HSE06 predicts that Lu2TeO6 (lutetium tellurate) (space group P4_2/mnm) has a computed smallest direct band-gap energy E_g,dir of 4.70 eV, a ρ of 8.10 g/cm³ and an energy relative to the most stable decomposition products of 52 meV per atom.